First-principles data

We ran harmonic transition-state theory on optB88-vdW//rev-vdW-DF2 on the elementary step Mo(NH3)P(PF3)* → Mo(NH3)P* + PF3* on the Mo/N termination of β-Mo2N(001) (remark: the same calculation in rev-vdW-DF2 missed its lab check on barriers; only an estimate, as no saddle converged; further bonds break past the saddle) and found that its log10 of the forward rate constant in s⁻¹ at 200 °C is 10.8, its log10 of the forward rate constant in s⁻¹ at 300 °C is 11.2, its log10 of the forward rate constant in s⁻¹ at 400 °C is 11.4 and its log10 of the reverse rate constant in s⁻¹ at 300 °C, per site at unit coverages is 12.4.
When an In atom (bonded to 5 O; to 6 O without the defect; 2.46 Å from the defect) at an O vacancy holding one H (charge +1; as H on metal; the missing O was bonded to 2 In and 2 Zn; nearest metals Zn at 1.7 Å, Zn at 1.8 Å, In at 2.5 Å, In at 2.7 Å and Zn at 3.6 Å) in amorphous In-Ga-Zn-O (In:Ga:Zn = 3:1:1) is calculated with HSE06 on r²SCAN geometries (remark: such values missed their lab check, which had only other elements; a learned potential made the glass), the ¹¹⁵In NMR quadrupolar coupling parameter C_Q is -275 MHz.
When an O atom (in C12H28HfO4; bonded to C and Hf, and to Si of the surface) of reacted Hf(OiPr)4 (split into C9H21HfO3 (on O) and C3H7O (on Si)) on amorphous SiO2 with a surface OH density of 4.1 nm⁻² (adsorbate coverage of 0.34 per nm²) is calculated with HSE06 ΔSCF on r²SCAN+rVV10 geometries (remark: not checked against measurements; one small patch, and a learned potential made the glass; the surface is metastable, as it has a lower form; other products may be lower), the core-level O 1s binding-energy shift (relative to O bonded to C and Hf in gaseous Hf(OiPr)4) is 1.69 eV.
When a free-standing 1.28 nm thick (100) film of NiSi (space group Pnma) (20 atomic layers, both faces Si-terminated and cut 0.87 Å above the next Ni layer, with 5.4 Cl atoms/nm² adsorbed in an ordered layer on the top face, 300 K, current along [010], by projection on atomic spheres) is calculated with DFT-r2SCAN, the relative contribution of atomic layer 12 from the top (silicon) to the ballistic conductance is 1.5 %, the relative contribution of atomic layer 13 from the top (silicon) to the ballistic conductance is 1.5 %, the relative contribution of atomic layer 14 from the top (nickel) to the ballistic conductance is 6.9 %, the relative contribution of atomic layer 15 from the top (nickel) to the ballistic conductance is 7.2 %, the relative contribution of atomic layer 16 from the top (silicon) to the ballistic conductance is 2.1 % and the relative contribution of atomic layer 17 from the top (silicon) to the ballistic conductance is 1.7 %.